PBEsol run on triclinic ordered BSi6.5Sn7.5 (P1, #1), far pair (remark: doubtful: it includes the strain energy of another functional's geometry) finished: pair association energy (negative favors association) = 0.014 eV
PBEsol run on CaPbTe2, (11-20) film, about 9 Å thick ({110} on the underlying cubic axes) finished: electron affinity (EA) = 3.31 eV
MACE-MPA-0 (machine-learned potential) run on trigonal ordered Cd0.5Zn0.5O (P3m1, #156), (11-20)-oriented surface, 5.2 Å film finished: γ_surf = 0.68 J m-2
PBEsol run on rhombohedral ordered SnS0.5Se0.5 (R-3m, #166) finished: volume = 24.9 Å³/atom
PBEsol run on NbSiC2 (R3m), (11-20) surface, 9.6 Å film finished: γ_surf = 1.92 J m-2
PBE run on tetragonal CuSnAs2 (I-42d, #122), (110)-oriented surface, 6.2 Å film finished: γ_surf = 0.50 J m-2
PET-OMAD-S (machine-learned potential) run on α-Ta2C (P-3m1), V substituting for Ta, 1 in 18 finished: substitution energy = 0.38 eV
HSE06@PBE run on rhombohedral CdGeO3 (R-3c, #167), (11-20)-oriented surface, 5.3 Å film finished: calculated minimum vertical band gap = 2.727 eV
vdW-DF-cx run on B2 TiRu, (110)-oriented surface, 6.5 Å film finished: work function φ = 4.72 eV
PET-OMat-S (machine-learned potential) run on trigonal Te (P3_221, #154), (0001)-oriented surface, 4.0 Å film finished: γ_surf = 0.31 J m-2
PBEsol run on MgTiNi2Bi2 (R3m), (11-20) surface, 8.6 Å film finished: electron affinity (EA) = 4.09 eV
r2SCAN run on Hf4N3 (R3m), (11-20) surface, 4.8 Å film finished: calculated Eg = 0.00 eV